Calculations on Bi5ZnBa2 [I4mm] with r²SCAN+rVV10 yield a Bi 6p orbital occupancy per atom of 3.7 and an occupied Bi 6p band center relative to the Fermi level of -2.24 eV.

With r²SCAN+U, we obtain for Sr2CrPuO6 [P-1] an O 2p orbital occupancy per atom of 4.9 and an occupied O 2p band centre relative to the VBM of -2.93 eV.

With r2SCAN meta-GGA, we obtain for Ag4Au4Te [I4/mmm] a Te 5p orbital occupancy per atom of 4.5 and an occupied Te 5p band center relative to the Fermi level of -4.09 eV.

Calculations on Na2SnGeSe4 [Pmn21] with r²SCAN+rVV10 yield a Se 4p orbital occupancy per atom of 4.7 and an occupied Se 4p band centre relative to the VBM of -2.02 eV.